DFT results

We ran SevenNet-0 (machine-learned potential) on the (110) facet of ZrAu2Ga (Fm-3m) (11.6 Å thick) and found that its surface formation energy is 0.77 J m⁻².